Formula & Method & Remark & ΔE_seg (reference: most stable solute site in bulk Rh, negative = segregation favored) [eV] \\
\hline
Ti diffusion along the Σ11 (113)[1-10] symmetric tilt grain boundary in fcc Rh & r2SCAN meta-GGA & this method missed its lab check & -0.05 \\